First-principles data

r²SCAN + T-matrix and Boltzmann transport predicts that the zinc interstitial in cubic diamond (C) (charge -1, 1 unpaired electron, no free-carrier scattering, 1e20 defects/cm³) (remark: this method missed its lab check on dopants that give free carriers; leaves out scattering by the defect's spin or reorientation) has a lattice thermal conductivity at 300 K (free paths limited by boundaries to 20 nm) of 57.2 W/(m K), a lattice thermal conductivity at 300 K (free paths limited by boundaries to 100 nm) of 137 W/(m K) and a lattice thermal conductivity at 300 K (free paths limited by boundaries to 1000 nm) of 236 W/(m K). r²SCAN + Boltzmann transport with a constant mean free path predicts that Ga2NiSc [Cmcm] (r2SCAN structure, axes a < c < b) (remark: not checked against measurements) has a transverse orbital magnetoresistance Δρ/ρ (averaged over three axes, with field times mean free path at 100 T nm) of 1.2 %, a transverse orbital magnetoresistance Δρ/ρ (averaged over three axes, with field times mean free path at 1000 T nm) of 26 %, a longitudinal orbital magnetoresistance Δρ/ρ (averaged over three axes, with field times mean free path at 100 T nm) of 0.34 % and a longitudinal orbital magnetoresistance Δρ/ρ (averaged over three axes, with field times mean free path at 1000 T nm) of 8.3 %. HSE06 on r²SCAN geometries gives a Ga atom (bonded to 4 O; 3.02 Å from the defect) at interstitial H (charge +1; as a hydroxyl; nearest metals In at 2.5 Å, Ga at 2.5 Å, In at 2.6 Å, Ga at 3.0 Å and Ga at 3.0 Å) in a-In–Ga–Zn–O with cation ratio In:Ga:Zn = 1:2:1 (remark: such values missed their lab check; a learned potential made the glass; includes a lasting rearrangement of the glass) a quadrupole coupling C_Q of ⁷¹Ga of 13.8 MHz. DD-RSH-CAM predicts that interstitial P in InAl7N8 [Cm] (an ordered alloy) (remark: a lower state may be missing; this method missed its lab check on levels) has an emission width at 300 K (electron capture at charge +1) of 0.62 eV. r²SCAN+rVV10 predicts that the reaction AsH3(g) → AsH2* + H* (dissociative adsorption) at the two atoms of one dimer (bare Ge and bare Ge) on bare Si0.75Ge0.25(001)-2×1 surface, epitaxially strained to silicon (−1.0%) (2.36 nm² cell) (remark: this method missed its lab check on barriers; one random arrangement of the alloy; the adsorbed state is at another site) has an activation barrier (from the adsorbed state) of 0.85 eV. HSE06 on r²SCAN geometries gives an O atom (bonded to 2 In and 1 Zn; to 2 In and 2 Zn without the defect; 2.53 Å from the defect) at interstitial H (charge -1; as H on metal; nearest metals Ga at 1.6 Å, Zn at 1.7 Å, In at 2.9 Å, Zn at 3.0 Å and Zn at 3.5 Å) in amorphous InGaZnO4 (remark: such values missed their lab check; a learned potential made the glass; usually not the lowest form at this charge; includes a lasting rearrangement of the glass) a quadrupole coupling C_Q of ¹⁷O of 4.15 MHz. HSE06 ΔSCF on r²SCAN+rVV10 geometries gives a surface O atom (bonded to H and 2 Al, and to Al of the adsorbate; donating 2 H bonds to O; 0.2 Å above the adsorbate-free surface's top heavy atom) beside reacted AlMe (turned into CH4Al (with H from the slab, on O)) on hydroxyl-terminated α-Al2O3(0001) at a bridging OH coverage of 15.3 nm⁻² (coverage 0.73 per nm²) (remark: its lab check passed, but had no case like this; other products may be lower) a core-level O 1s binding energy (from the vacuum level of the adsorbate-free surface, calibrated to one measured line) of 536.59 eV and a core-level O 1s binding-energy shift (relative to the substrate's own line) of 2.44 eV. r2SCAN predicts that the (1 1 -2 11)[1-100] STGB in hcp Ru (remark: this method missed its lab check) has a grain boundary energy of 2.113 J/m² and an excess volume per area of 0.28 Å. transition-state theory on ωB97M(2)//PBE0-D3(BJ) gives the gas-phase reaction Zr(NHMe)(OMe)3 → ZrH(OMe)3 + HN=CH2 (remark: not checked against measurements; the saddle lies below the separated products) a log10 of the high-pressure rate constant in s⁻¹ (200 °C) of -7.0, a log10 of the high-pressure rate constant in s⁻¹ (300 °C) of -3.5 and a log10 of the high-pressure rate constant in s⁻¹ (400 °C) of -1.1. transition-state theory on PBEsol with r²SCAN+rVV10's prefactor predicts that a single adatom of Cu on the W(110) substrate capped with one pseudomorphic Ag layer (remark: not checked against measurements; the clean slab's structure differs between functionals; the added element's arrangement is assumed) has a rate per path of hopping in the easiest direction (25 °C) of 7.9e+06 s⁻¹, a rate per path of hopping in the easiest direction (100 °C) of 9.8e+07 s⁻¹, a rate per path of hopping in the easiest direction (250 °C) of 1.7e+09 s⁻¹ and a rate per path of hopping in the easiest direction (400 °C) of 8.4e+09 s⁻¹. PBEsol gives a rutile TiO2 supercell (8 formula units) with 1 Gd and 1 Ta substituting for Ti atoms (lowest arrangement found, stress-free, space group Cm, the ideal rutile cell's axes a ≤ b) (remark: the same calculation in r2SCAN+rVV10 missed its lab check; the cell is polar, so this may be a frozen ferroelectric's response; its symmetry isn't settled; undoped rutile TiO2 comes out much too soft) a soft-mode frequency along a of -11 cm-1, a soft-mode frequency along b of -11 cm-1, a soft-mode frequency along c of 81 cm-1, a soft-mode share of the ionic permittivity along a of 0.19, a soft-mode share of the ionic permittivity along b of 0.19 and a soft-mode share of the ionic permittivity along c of 0.30. ωB97M-V//ωB97X-D3(BJ) predicts that the gas-phase silylation Co(CH2CHCH2)(CO)3 + SiH4 → Co(SiH3)(CO)3 + CH3CHCH2 (remark: not checked against measurements) has a reaction enthalpy at 298 K of 33.8 kJ/mol, a Gibbs energy of reaction at 100 °C and 1 bar of 12.4 kJ/mol, a Gibbs energy of reaction at 200 °C and 1 bar of 6.9 kJ/mol, a Gibbs energy of reaction at 300 °C and 1 bar of 1.5 kJ/mol and a Gibbs energy of reaction at 400 °C and 1 bar of -3.8 kJ/mol. rev-vdW-DF2//r²SCAN+rVV10 predicts that the reaction La* + 3 Cl* + CO(g) → La vacancy + LaCl3(CO)(g) at a top La atom (originally bonded to 8 Cl) on LaCl3(10-10) slab (1.96 nm² cell) (remark: not checked against measurements) has an overall reaction energy per atom removed of 4.01 eV. RPBE ΔSCF on r²SCAN+rVV10 geometries gives a surface Ni atom (bonded to 5 Si, and to Ta of the adsorbate; 0.2 Å below the adsorbate-free surface's top heavy atom) beside reacted TaCl5 (split into Cl3Ta (on Ni and Si) and 2 × Cl (on Si)) on pristine (010) facet of Pnma NiSi (smallest lattice constant b) (coverage 0.89 per nm²) (remark: its lab check passed, but had no case like this; the thin slab distorts; the surface is metastable, as it has a lower form; other products may be lower) a core-level Ni 2p3/2 binding-energy shift (relative to the substrate's own line) of -0.14 eV. r2SCAN predicts that O at the coincidence interface of Cu(111) with O-terminated α-quartz SiO2(0001) (substituting on the most compressed Cu site, one solute atom per 0.66 nm², matched at 4:1 surface cells, rotated by 0°, SiO2 strained by 2.8% and 2.8%) (remark: not checked against measurements; an idealized interface, with no sites tried inside the SiO2; the solute relaxes over 1 Å off that site) has a segregation energy from an interstitial site in bulk Cu (negative if bound) of -0.18 eV. PBE0-D3(BJ)//ωB97X-D3(BJ) gives the gas-phase dissociation SiMe2(OH)2 → SiMe2(OH) + OH (remark: not checked against measurements) a bond dissociation energy at 0 K of 5.50 eV. HSE06 on r²SCAN+rVV10 geometries gives the 180° domain wall on the (11-20) plane in wurtzite CuI (the armchair inversion boundary, at -3% biaxial strain across the polar axis) (remark: not checked against measurements; small changes of the gap are unreliable) a calculated band gap (of a single domain, on the supercell's k-mesh) of 2.61 eV, a calculated band gap (with the walls, on the supercell's k-mesh) of 2.54 eV, a valence band edge relative to a single domain's of -0.04 eV and a conduction band edge relative to a single domain's of -0.12 eV. r²SCAN on r²SCAN+rVV10 geometries predicts that Al in place of Hf paired with a vacancy of O at the 180° domain wall on (010) in polar orthorhombic (Pca21) Hf0.5Zr0.5O2 (with the tetragonal pattern kept and the polar layers in register, cations ordered in planes that alternate along c, charge +1, defect at (0, 0, 0) and (-0.25, -0.25, 0.25) of the non-polar parent's cell, 3-fold O site, one defect per 53 Å² of wall, wall moving with oxygen staying in its cation tetrahedron) (remark: not checked against measurements) has a barrier for the same area of wall without the defect of 0.158 eV. rev-vdW-DF2//r²SCAN+rVV10 predicts that initially bare Al(100), after adsorbing 3.1 H per nm² (1.27 nm² cell) (remark: r2SCAN+rVV10 missed its lab check on level shifts) has a work function of 4.40 eV and a change in work function from the unmodified surface of -0.04 eV. optB88-vdW//r²SCAN+rVV10 gives dimethylbis(methylcyclopentadienyl)hafnium adsorbed on a full inhibitor layer of acetic acid (bound by AcOH + OH* → C2H3O2* + H2O; 6.7 per nm²) on amorphous HfO2 with 6.7 OH per nm² (1.19 nm² cell) (remark: not checked against measurements; one patch of a glass that a learned potential made) a molecular adsorption energy (negative if bound) of -1.09 eV. HSE06 predicts that Cl occupying the oxygen site in amorphous 5:1:6 In-Ga-Zn oxide (at an O site originally bonded to Zn at 1.94 Å, Zn at 1.97 Å, Zn at 2.03 Å, In at 2.10 Å) (remark: a learned potential made the glass; not checked against measurements; one site in one model) has a reaction energy of filling the O vacancy (negative if favourable) (from ½Cl2, charge 0 when empty and +1 when filled, Fermi level at the conduction band minimum) of -2.01 eV and a reaction energy of filling the O vacancy (negative if favourable) (from ½Cl2, charge +2 when empty and +1 when filled, Fermi level at the conduction band minimum) of -1.36 eV. ωB97M-V/SMD//B3LYP-D4 with 12 explicit outer waters predicts that the conversion of aqueous [Mn(H2O)6]²⁺ to [Mn(CH2N5)(H2O)5]⁺ by uptake of CH2N5⁻ and loss of H2O (ligand, in any protonation state: 5-aminotetrazolate) (remark: this method missed its lab check; the method's mean absolute error on like measurements is 1.8 log units) has a log10 of the binding constant at 25 °C of 3.4 and a standard Gibbs energy of reaction at 25 °C of -19.1 kJ/mol. r2SCAN gives one H atom captured by the Al monovacancy in Al3Ti [I4/mmm] (the lowest of the inequivalent Al sites, H next to 2 Ti and 2 Al) (remark: not checked against measurements) a binding energy of interstitial H to the vacancy (positive if they attract, without zero-point energy) of 0.51 eV and a binding energy of interstitial H to the vacancy (positive if they attract, with zero-point energy) of 0.54 eV. PBE0-D3(BJ) gives gaseous Ti(NMe2)3(OCH2CF3) a Ti-N distance (centre to ligand) of 1.883 Å, a Ti-O distance (centre to ligand) of 1.841 Å, an intrinsic atomic orbital charge on the central Ti of 1.35 e and a Bader charge on the central Ti of 2.15 e. scalar-relativistic r²SCAN gives the Ga–Lu pair (neutral atoms, isolated) (lowest electronic state found, spin-unrestricted) a net number of unpaired spins (0.4 Å apart) of 2, a net number of unpaired spins (0.45 Å apart) of 2, a net number of unpaired spins (0.5 Å apart) of 2, a net number of unpaired spins (0.6 Å apart) of 4, a net number of unpaired spins (0.7 Å apart) of 4 and a net number of unpaired spins (0.8 Å apart) of 4. HSE06 gives substrate-free 1L 2H-MoS2 with one C adatom (remark: the same atoms are lower as another defect; such sites, shapes and spins missed their lab check) a height of the C atom above the sheet's outer atomic plane (charge +1) of 0.09 Å, a Bader charge of the C atom (charge +1) of -0.60 e, a net spin moment (charge 0) of 2 μB, a distance from the C atom to its nearest neighbour, S (charge 0) of 1.79 Å, a Bader charge of the C atom (charge 0) of -0.59 e and a net spin moment (charge -1) of 1 μB. B2GP-PLYP-D3(BJ)//ωB97X-D3(BJ) gives the gas-phase dissociative electron attachment e⁻ + AlH2(nBu) → AlH2 + nBu⁻ (remark: not checked against measurements) a thermochemical threshold energy at 0 K of 3.36 eV. r²SCAN+rVV10 gives a Zn atom (in C2H5Zn; bonded to C, and to 2 Ru of the surface) of reacted ZnEt2 (split into C2H5Zn (on Ru) and C2H5 (on Ru)) on clean (110) surface of RuAl (coverage 1.00 per nm²) (remark: other products may be lower) a bond length Zn-C of 1.96 Å, a shortest bond length Zn-Ru (to the surface) of 2.50 Å, a longest bond length Zn-Ru (to the surface) of 2.56 Å and a height above the adsorbate-free surface's top heavy atom of 2.0 Å. ωB97X-D3(BJ) predicts that the gas-phase reaction WCl5 + Si(OOH)(OSiH3)3 → W(OOSi(OSiH3)3)Cl4 + HCl (second reactant: a molecular model of a hydroperoxide; surface modeled: silica) has a W-Cl distance (reacting bond in the first reactant) of 2.30 Å, a W-Cl Mayer bond order (reacting bond in the first reactant) of 1.10, a Hirshfeld charge on the W in the first reactant of 0.51 e, a H-O distance (reacting bond in the second reactant) of 0.97 Å and a H-O Mayer bond order (reacting bond in the second reactant) of 0.96. one-shot HSE06 on r²SCAN+rVV10 orbitals and geometries gives a free-standing (0001) film of 4 cation layers cut from wurtzite (P63mc) ZnO (2×2 cell, with 2 × (OH⁻ added on the positive face and H⁺ added on the negative face) per 36 Å² cell) (remark: not checked against measurements; rough, as the bare film leaves this phase) an energy change from the bare film (per pair of charges put on the faces, taking up H2O, negative if favorable) of -1.619 eV. r²SCAN+rVV10 gives Si(111):Cl, one Cl on each top Si atom, after substituting F for 2.6 Cl per nm² (1.15 nm² cell) (remark: from a provisional projection) a mean F-Si ICOHP (added F bonded to 1 Si) of -8.11 eV and a mean F-Si bond order ICOBI (added F bonded to 1 Si) of 0.67. LAK on r²SCAN geometries gives an In atom (bonded to 6 O at 2.15 to 2.31 Å) in a-In–Ga–Zn–O with cation ratio In:Ga:Zn = 2:1:3 (defect-free, quenched sample 1) (remark: such values missed their lab check, which had only other elements; a learned potential made the glass; the sign means little, as η is near 1) a quadrupole coupling C_Q of ¹¹⁵In of -102 MHz.